DFT results

SnGa2MgN4 [I-42m], valence-band holes | r2SCAN+SOC | absolute Seebeck coefficient S(T = 600 K) at doping level N = 1e+18 cm⁻³: 748 uV/K | absolute Seebeck coefficient S(T = 600 K) at doping level N = 1e+19 cm⁻³: 550 uV/K | absolute Seebeck coefficient S(T = 600 K) at doping level N = 1e+20 cm⁻³: 353 uV/K | absolute Seebeck coefficient S(T = 600 K) at doping level N = 1e+21 cm⁻³: 170 uV/K
SnGaBaH [P3m1], electron carriers | HSE06+SOC | largest ratio of power factor to scattering time at 300 K: 17 ×10¹⁰ W/(m K² s) | largest ratio of power factor to scattering time at 600 K: 49 ×10¹⁰ W/(m K² s) | largest ratio of power factor to scattering time at 900 K: 88 ×10¹⁰ W/(m K² s)
Pd2Nb [Immm] | r2SCAN | √⟨u²⟩ per Cartesian component for Nb at 298 K: 0.067 Å | √⟨u²⟩ per Cartesian component for Pd at 298 K: 0.069 Å
ordered Hf0.5Ti0.5O2 [P1], for T = 600 K | r2SCAN | κ_lat (a axis): 2.6 W/(m·K) | LTC along the b-axis: 1.8 W/(m·K) | lattice thermal conductivity along the c axis: 2.6 W/(m·K)
calcium fluorotitanate [Fm-3m], valence-band holes | r2SCAN+SOC (remark: The holes are so heavy that they may hop rather than move in bands, which the calculation assumes) | largest ratio of power factor to scattering time at 300 K: 27 ×10¹⁰ W/(m K² s) | largest ratio of power factor to scattering time at 600 K: 29 ×10¹⁰ W/(m K² s) | largest ratio of power factor to scattering time at 900 K: 28 ×10¹⁰ W/(m K² s)
Y3LuO6 [C2] | r2SCAN | electronic dielectric constant: 3.78 | ionic dielectric constant ε_ion: 9.01 | real part of the refractive index: 1.94 | birefringence Δn: 0.002 | normal-incidence reflectance below the band gap: 0.103 | α_el: 16.8 Å³ per formula unit
Ga5As3S3 [Pmm2] | r2SCAN (remark: signs depend on the cell's orientation) | ionic contribution to the clamped EO tensor element r51: 0.29 pm/V | ionic contribution to the clamped EO tensor element r23: -0.57 pm/V | ionic contribution to the clamped EO tensor element r42: -0.51 pm/V | ionic contribution to the clamped EO tensor element r13: 0.46 pm/V | ionic contribution to the clamped EO tensor element r33: -0.04 pm/V
vanadium oxyphosphate [P4/n] | r2SCAN+rVV10 and r2SCAN | position of the strongest Raman peak: 927 cm-1 | % of total integrated Raman intensity in the dominant peak: 31 | Raman efficiency (strongest line): 730 ×10⁻⁹ per cm per sr | differential Raman cross section per unit volume summed over all lines: 2300 ×10⁻⁹ per cm per sr | average electronic dielectric constant: 4.21